Simulation summary

formula & space group & theory & CBM effective mass [m_e] \\
\hline
PH4Br & P4/nmm & LDA & 0.37 \\
InAsF$_{6}$ & R$\bar{3}$ & rSCAN & 0.77 \\